Simulation summary

Ba3PN (P63/mmc) / GW (G0W0@r²SCAN) / calculated least direct gap 1.54 eV / quasiparticle weight at valence top 0.73 / quasiparticle weight at conduction bottom 0.78 / calculated band gap with spin-orbit coupling 1.53 eV / calculated least direct gap with spin-orbit coupling 1.53 eV
La5RhS4 (I4/mmm) / r²SCAN+rVV10 / field gradient Vzz (Rh) 8.56 ×10²¹ V/m² / field gradient's asymmetry (Rh) 0.00
CuSbAs2 (I-42d) / r²SCAN+rVV10 / elastic constant (C11) 96.7 GPa / elastic constant (C12) 58.5 GPa / elastic constant (C13) 54.7 GPa / elastic constant (C33) 99.4 GPa / elastic constant (C44) 40.0 GPa / elastic constant (C66) 43.9 GPa
NiFe (Fd-3m) / r2SCAN / states at the Fermi level 0.83 per eV per atom
Rh3Zr3Mg2 (P63/mcm) / r2SCAN / absorption of a small sphere in water (400 to 700 nm) 15 μm²/μm³ / absorption of a small sphere in water (700 to 1350 nm) 4.6 μm²/μm³
CrCoLa2O6 (R-3) / r²SCAN+U / effective density of valence states at 300 K 3.2e+20 per cm³ / distance to the next valence band of its spin 0.03 eV / distance to the valence top of the other spin 0.92 eV
ZnNaKO2 (C2/c) / r2SCAN / electron density of states mass 0.37 m_e / effective density of conduction states at 300 K 5.7e+18 per cm³ / distance to the next conduction band 2.73 eV / hole mass 3.9 m_e / hole density of states mass 6.6 m_e / effective density of valence states at 300 K 4.2e+20 per cm³
GaIn2Ca3 (P-3m1) / r2SCAN / absorption of a small sphere in water (400 to 700 nm) 24 μm²/μm³ / absorption of a small sphere in water (700 to 1350 nm) 5.8 μm²/μm³